1. Li2Ag(11-20) (R3m, #160), 5.9 Å thick film: PBE specific surface energy 0.52 J/m^2
2. Sr (Im-3m), (110) surface, 9.9 Å film: SevenNet-l3i5 (machine-learned potential) specific surface energy 0.14 J/m^2
3. LaPd2As2 (I4/mmm), (100) surface, 12.7 Å film: SevenNet-0 (machine-learned potential) specific surface energy 0.61 J/m^2
4. ordered Ga0.2Al0.8As0.6Sb0.4(11-20) (R3m, #160), 8.3 Å thick film: PET-OMat-S (machine-learned potential) specific surface energy 0.54 J/m^2
5. monoclinic CoSb2(001), 11.7 Å thick film: PET-OMat-S (machine-learned potential) specific surface energy 0.73 J/m^2
6. Mn2RuPtP2(100) (Pmn21, #31), 3.6 Å thick film: PET-OMat-S (machine-learned potential) specific surface energy 1.51 J/m^2
7. YNi2Si2(100) (I4/mmm, #139), 5.9 Å thick film: r2SCAN (remark: doubtful: it includes the strain energy of another functional's geometry) specific surface energy 1.93 J/m^2
8. ordered Mg0.5Zn0.5O(100) (Pmmn, #59), 4.6 Å thick film: PBE specific surface energy 1.88 J/m^2
9. ordered Sn0.5Si0.5C(11-20) (P3m1, #156), 5.0 Å thick film: PBE+D3(BJ) (remark: doubtful: it includes the strain energy of another functional's geometry) specific surface energy 2.13 J/m^2
10. TaAl(11-20) (R-3m, #166), 8.8 Å thick film: PBE specific surface energy 1.91 J/m^2
11. ordered W0.5Mo0.5Si2(110) (P4/mmm, #123), 9.0 Å thick film: PBE (remark: doubtful: it includes the strain energy of another functional's geometry) specific surface energy 2.22 J/m^2
12. AgReO4(001) (I41/a, #88), 5.8 Å thick film: r2SCAN specific surface energy 0.27 J/m^2
13. CoCu(11-20) (P-6m2, #187), 7.4 Å thick film: PBEsol specific surface energy 2.33 J/m^2
14. alpha-Ga2O3(0001), 6.7 Å thick film: PBE specific surface energy 0.86 J/m^2
15. A-type Y2O3(0001) (P-3m1, #164), 11.6 Å thick film: CHGNet 0.3.0 (machine-learned potential) specific surface energy 0.64 J/m^2; vs lab value: Y2O3 (cubic, Ia-3): mean surface energy 1.66 J/m² (surface enthalpy)
16. KLuS2(11-20) (R-3m, #166), 6.0 Å thick film: PBE specific surface energy 0.74 J/m^2